When Ba2Cd2O2TeSe (space group P3m1, #156) is calculated with r²SCAN+rVV10, the root-mean-square displacement of Ba along one axis at 0 K is 0.040 Å, the root-mean-square displacement of Cd along one axis at 0 K is 0.044 Å, the root-mean-square displacement of O along one axis at 0 K is 0.064 Å, the root-mean-square displacement of Te along one axis at 0 K is 0.041 Å and the root-mean-square displacement of Se along one axis at 0 K is 0.045 Å.
When manganese gallium aluminum sulfide (MnGa2AlS6) (space group C2/c, #15) is calculated with r²SCAN, the root-mean-square displacement of Mn along one axis at 0 K is 0.046 Å, the root-mean-square displacement of Ga along one axis at 0 K is 0.042 Å, the root-mean-square displacement of Al along one axis at 0 K is 0.054 Å and the root-mean-square displacement of S along one axis at 0 K is 0.052 Å.
When cesium chromium trichloride (space group C2/c, #15) is calculated with r²SCAN+U+rVV10, the root-mean-square displacement of Cs along one axis at 0 K is 0.052 Å, the root-mean-square displacement of Cr along one axis at 0 K is 0.052 Å and the root-mean-square displacement of Cl along one axis at 0 K is 0.062 Å.
When Sr3YRhO6 (space group R-3c) is calculated with r²SCAN, the root-mean-square displacement of Sr along one axis at 0 K is 0.038 Å, the root-mean-square displacement of Y along one axis at 0 K is 0.034 Å, the root-mean-square displacement of Rh along one axis at 0 K is 0.030 Å and the root-mean-square displacement of O along one axis at 0 K is 0.057 Å.
We ran r²SCAN+rVV10 on Ba2Cu2Te2S (space group C2/m, #12) and found that its root-mean-square displacement of Ba along one axis at 0 K is 0.041 Å, its root-mean-square displacement of Cu along one axis at 0 K is 0.059 Å, its root-mean-square displacement of Te along one axis at 0 K is 0.041 Å and its root-mean-square displacement of S along one axis at 0 K is 0.054 Å.
When lanthanum cobalt silicide (LaCoSi) (space group P4/nmm, #129) is calculated with r²SCAN+rVV10, the root-mean-square displacement of La along one axis at 0 K is 0.035 Å, the root-mean-square displacement of Co along one axis at 0 K is 0.041 Å and the root-mean-square displacement of Si along one axis at 0 K is 0.048 Å.
When antifluorite sodium selenide (space group Fm-3m, #225) is calculated with r²SCAN+rVV10, the root-mean-square displacement of Na along one axis at 0 K is 0.071 Å and the root-mean-square displacement of Se along one axis at 0 K is 0.047 Å.
We ran r²SCAN on zinc manganese selenide (Zn3MnSe4) (space group P-43m, #215) and found that its root-mean-square displacement of Zn along one axis at 0 K is 0.049 Å, its root-mean-square displacement of Mn along one axis at 0 K is 0.050 Å and its root-mean-square displacement of Se along one axis at 0 K is 0.043 Å.
We ran r²SCAN on vanadium antimonate (space group P21/c, #14) and found that its root-mean-square displacement of V along one axis at 0 K is 0.036 Å, its root-mean-square displacement of Sb along one axis at 0 K is 0.027 Å and its root-mean-square displacement of O along one axis at 0 K is 0.052 Å.
We ran r²SCAN+U on lithium manganese silicate (space group Pc, #7) and found that its root-mean-square displacement of Li along one axis at 0 K is 0.080 Å, its root-mean-square displacement of Mn along one axis at 0 K is 0.045 Å, its root-mean-square displacement of Si along one axis at 0 K is 0.042 Å and its root-mean-square displacement of O along one axis at 0 K is 0.056 Å.
We ran r²SCAN on intermetallic SrCu4Sn2 (space group I4/mcm, #140) and found that its root-mean-square displacement of Sr along one axis at 0 K is 0.045 Å, its root-mean-square displacement of Cu along one axis at 0 K is 0.049 Å and its root-mean-square displacement of Sn along one axis at 0 K is 0.038 Å.
When iron vanadium selenide (FeV2Se4) (space group Cm, #8) is calculated with r²SCAN, the root-mean-square displacement of Fe along one axis at 0 K is 0.049 Å, the root-mean-square displacement of V along one axis at 0 K is 0.045 Å and the root-mean-square displacement of Se along one axis at 0 K is 0.040 Å.
When gadolinium oxyselenide (space group P-3m1, #164) is calculated with r²SCAN, the root-mean-square displacement of Gd along one axis at 0 K is 0.030 Å, the root-mean-square displacement of O along one axis at 0 K is 0.055 Å and the root-mean-square displacement of Se along one axis at 0 K is 0.039 Å.
When Cu3SbSe4 (space group P-43m, #215) is calculated with r²SCAN, the root-mean-square displacement of Cu along one axis at 0 K is 0.053 Å, the root-mean-square displacement of Sb along one axis at 0 K is 0.039 Å and the root-mean-square displacement of Se along one axis at 0 K is 0.045 Å.
We ran r²SCAN+rVV10 on K2SiP2 (space group Ibam, #72) and found that its root-mean-square displacement of K along one axis at 0 K is 0.066 Å, its root-mean-square displacement of Si along one axis at 0 K is 0.051 Å and its root-mean-square displacement of P along one axis at 0 K is 0.057 Å.
We ran r²SCAN on MnSc2S4 (space group Fd-3m) and found that its root-mean-square displacement of Mn along one axis at 0 K is 0.048 Å, its root-mean-square displacement of Sc along one axis at 0 K is 0.048 Å and its root-mean-square displacement of S along one axis at 0 K is 0.051 Å.
We ran r²SCAN+rVV10 on thallium mercury bromide (Tl4HgBr6) (space group P4/mnc, #128) and found that its root-mean-square displacement of Tl along one axis at 0 K is 0.049 Å, its root-mean-square displacement of Hg along one axis at 0 K is 0.048 Å and its root-mean-square displacement of Br along one axis at 0 K is 0.054 Å.
We ran r²SCAN+U on FeVO4·H2O (space group P-1, #2) and found that its root-mean-square displacement of Fe along one axis at 0 K is 0.041 Å, its root-mean-square displacement of V along one axis at 0 K is 0.038 Å, its root-mean-square displacement of O along one axis at 0 K is 0.064 Å and its root-mean-square displacement of H along one axis at 0 K is 0.151 Å.
When Na2Co(HPO3)2 (space group P212121, #19) is calculated with r²SCAN+U, the root-mean-square displacement of Na along one axis at 0 K is 0.071 Å, the root-mean-square displacement of Co along one axis at 0 K is 0.043 Å, the root-mean-square displacement of H along one axis at 0 K is 0.129 Å, the root-mean-square displacement of P along one axis at 0 K is 0.045 Å and the root-mean-square displacement of O along one axis at 0 K is 0.065 Å.
We ran r²SCAN on Sr2GeO4 (space group I4/mmm) and found that its root-mean-square displacement of Sr along one axis at 0 K is 0.037 Å, its root-mean-square displacement of Ge along one axis at 0 K is 0.032 Å and its root-mean-square displacement of O along one axis at 0 K is 0.056 Å.
When yttrium iodide (space group R-3, #148) is calculated with r²SCAN+rVV10, the root-mean-square displacement of Y along one axis at 0 K is 0.046 Å and the root-mean-square displacement of I along one axis at 0 K is 0.049 Å.
When B2 PdCu is calculated with r²SCAN, the root-mean-square displacement of Pd along one axis at 0 K is 0.038 Å and the root-mean-square displacement of Cu along one axis at 0 K is 0.043 Å.
We ran r²SCAN on cesium silver fluoride (Cs2AgF4) (space group Cmce, #64) and found that its root-mean-square displacement of Cs along one axis at 0 K is 0.048 Å, its root-mean-square displacement of Ag along one axis at 0 K is 0.040 Å and its root-mean-square displacement of F along one axis at 0 K is 0.077 Å.
When calcium oxide (space group P63/mmc, #194) is calculated with r²SCAN, the root-mean-square displacement of Ca along one axis at 0 K is 0.046 Å and the root-mean-square displacement of O along one axis at 0 K is 0.058 Å.
We ran r²SCAN+rVV10 on ordered Cd0.75Zn0.25Te (space group I-42m, #121) and found that its root-mean-square displacement of Cd along one axis at 0 K is 0.048 Å, its root-mean-square displacement of Zn along one axis at 0 K is 0.052 Å and its root-mean-square displacement of Te along one axis at 0 K is 0.042 Å.
When ytterbium thioaluminate (space group Cccm, #66) is calculated with r²SCAN, the root-mean-square displacement of Yb along one axis at 0 K is 0.041 Å, the root-mean-square displacement of Al along one axis at 0 K is 0.052 Å and the root-mean-square displacement of S along one axis at 0 K is 0.053 Å.
When Y2CF2 (space group P-3m1) is calculated with r²SCAN, the root-mean-square displacement of Y along one axis at 0 K is 0.035 Å, the root-mean-square displacement of C along one axis at 0 K is 0.058 Å and the root-mean-square displacement of F along one axis at 0 K is 0.060 Å.
We ran r²SCAN on cristobalite-type boron phosphate (space group I-4, #82) and found that its root-mean-square displacement of B along one axis at 0 K is 0.050 Å, its root-mean-square displacement of P along one axis at 0 K is 0.038 Å and its root-mean-square displacement of O along one axis at 0 K is 0.053 Å.
We ran r²SCAN on Ba3Te4O11 (space group P-1, #2) and found that its root-mean-square displacement of Ba along one axis at 0 K is 0.040 Å, its root-mean-square displacement of Te along one axis at 0 K is 0.038 Å and its root-mean-square displacement of O along one axis at 0 K is 0.069 Å.
We ran r²SCAN+rVV10 on BaTeSe (space group Cc, #9) and found that its root-mean-square displacement of Ba along one axis at 0 K is 0.044 Å, its root-mean-square displacement of Te along one axis at 0 K is 0.045 Å and its root-mean-square displacement of Se along one axis at 0 K is 0.053 Å.
We ran r²SCAN on tantalum platinum sulfide (Ta2Pt3S8) (space group Pbam, #55) and found that its root-mean-square displacement of Pt along one axis at 0 K is 0.031 Å, its root-mean-square displacement of Ta along one axis at 0 K is 0.030 Å and its root-mean-square displacement of S along one axis at 0 K is 0.046 Å.
We ran r²SCAN on GaSi3C3N (space group Pm, #6) and found that its root-mean-square displacement of Ga along one axis at 0 K is 0.034 Å, its root-mean-square displacement of Si along one axis at 0 K is 0.039 Å, its root-mean-square displacement of C along one axis at 0 K is 0.047 Å and its root-mean-square displacement of N along one axis at 0 K is 0.047 Å.